{"compound": "Co(0001) (clean)", "system": "band of the S-C stretch of CH2 bonded to C and S (one mode per cell) at the reacting site after the step EtSH → SEt* + H* (EtSH dissociates at a bond to H), simulation cell of 0.8 nm²", "method": "DFT-PBEsol", "remark": "such values missed their lab check in r2SCAN+rVV10; the product may have lower forms", "harmonic frequency ω [cm-1]": 624}
{"compound": "AlN(10-10) slab with a single H adsorbed on every top-layer N and a single OH on every top-layer Al", "system": "band of the O-H stretch of hydrogen-bonded OH bonded to Al and Hf (one mode per cell) at the reacting site after the step O-H* + HfCl4 → O-HfCl3* + HCl, simulation cell of 0.9 nm²", "method": "rev-vdW-DF2", "remark": "the product may have lower forms", "harmonic frequency ω [cm-1]": 3308}